crystal & space group & functional & remark & ΔEf [eV/atom] & observed \\
\hline
WNbC & P-3m1 & MS1 & - & -0.22 & - \\
Pb6SiO8 & F-43m & PBEsol & - & -1.47 & - \\
Pb2Sn2SeTe3 & R-3m & MACE-MPA-0 (machine-learned potential) & - & -0.39 & - \\
ZrAuRh intermetallic & I4mm & SevenNet-0 (machine-learned potential) & - & -0.67 & - \\
AuCuGa2Se4 (gold copper gallium selenide) & I-4 & SevenNet-l3i5 (machine-learned potential) & - & -0.39 & - \\
Ag2HgGeS4 & I-42m & PBEsol+D3(BJ) & doubtful: it includes the strain energy of another functional's geometry & -0.25 & - \\
NaHfZrN3 (sodium hafnium zirconium nitride) & C2/m & MACE-MPA-0 (machine-learned potential) & - & -1.43 & - \\
Mg2Sn4S5Se & Pmm2 & HSE06 & - & -0.70 & - \\
InAl4P5 & I-4 & r2SCAN+D3(BJ) & doubtful: it includes the strain energy of another functional's geometry & -0.66 & - \\
PtIrAl2 intermetallic & I-4m2 & LDA & doubtful: it includes the strain energy of another functional's geometry & -0.76 & - \\
ordered Cd0.8Hg0.2Se0.2Te0.8 & R3m & r2SCAN & - & -0.52 & - \\
YScW10 intermetallic & C2/m & r2SCAN+SOC & - & 0.25 & - \\
AsSeF & P21/m & rVV10 & - & -0.98 & - \\
InSe (indium selenide) & F-43m & HSE06+D3(BJ) & doubtful: it includes the strain energy of another functional's geometry & -0.20 & InSe (phase not stated): formation enthalpy -120 kJ/mol \\
Ca3CuSn2 intermetallic & P4/mmm & r2SCAN+SOC & - & -0.46 & - \\
BaLaSi2 & Cmcm & LDA & doubtful: it includes the strain energy of another functional's geometry & -0.62 & - \\